Simulation summary

Within r2SCAN meta-GGA, scheelite-type sodium yttrium molybdate (space group I-4, no. 82) is found to have a formation energy of -2.62 eV/atom. Within HSE06 hybrid DFT, CrFe15P64 (space group C2) is found to have a calculated band gap of 0.79 eV.